Computed values

bare (110)-oriented tungsten surface, surface W atom (bonded to 10 W, and to N of the adsorbate; 0.1 Å above the adsorbate-free surface's top heavy atom) beside intact adsorbed NH3, coverage 0.88 per nm² by r2SCAN on r2SCAN+rVV10 geometries → Bader charge of W (ground state) 0.24 e, Bader charge of W (with the core hole, counting its charge) -0.35 e